Computed values

Compound	Space group	System	Method	Remark	Result
CoCu2	Fm-3m	(111) surface, 6.3 Å film	GGA-PBEsol	-	total magnetic moment per atom 0.6 μB/atom
CuTe3TiTl	P-1, no. 2	neutral Te(Ti), 36-atom cell, from the pure elements	DFT-LDA	doubtful: it includes the strain energy of another functional's geometry	defect formation energy 2.5 eV
EuHg3	-	slab cut parallel to the (0001) plane, about 8 Å thick	HSE06 hybrid DFT	not the ground state	total magnetic moment per atom 2.0 μB/atom
Pd4ScSn2Y	R-3m, no. 166	Sb(Sn), 1 in 8	HSE06 hybrid DFT	-	ΔE_sub -0.2 eV
Fe4Ni	R-3m, no. 166	(10-11) face, 8.4 Å film	r2SCAN meta-GGA	-	DOS within ~0.2 eV of EF 0.865 states/eV per atom; DOS spin polarization near EF -67.30 %; largest local spin magnetic moment μ_spin 3.112 Bohr magnetons
ordered Zr3Mo0.5W0.5N6	Cm, no. 8	-	HSE06 hybrid DFT	-	formation energy per atom -1.3 eV atom⁻¹
Ga2MgPtSr	Imm2, no. 44	-	GGA-PBEsol	-	DOS within ~0.2 eV of EF 0.545 states/eV per atom; arithmetic mean of the Voigt and Reuss shear moduli 24.57 GPa; Young's modulus (Voigt–Reuss–Hill average) 65.46 GPa; Poisson's ratio νH in the Hill approximation 0.332; longitudinal sound velocity vl (polycrystalline) 3.723 km s⁻¹; S-wave velocity of the polycrystalline material 1.866 km s⁻¹
Sr3Mg2	P4/mmm	(110) surface, 11.8 Å film	AM05	-	surface formation energy 0.6 J/m2
ordered InP0.75As0.25	Pm, no. 6	Si(In) (site 1 of 8), 1 in 16	HSE06 hybrid DFT	-	computed HOMO-LUMO gap 0.000 eV
CoCu3	P-6m2, no. 187	-	GGA-PBEsol	-	K0 180 GPa
NbS5Te3W3	P3m1, no. 156	P(S) (site 3 of 5), 1 in 15	rev-vdW-DF2	doubtful	DOS within ~0.4 eV of EF 0.395 states/eV per atom
kagome-staircase nickel orthovanadate	-	Cu(Ni) (site 2 of 2), 1 in 6	GGA-PBEsol	-	largest local spin magnetic moment μ_spin 1.446 Bohr magnetons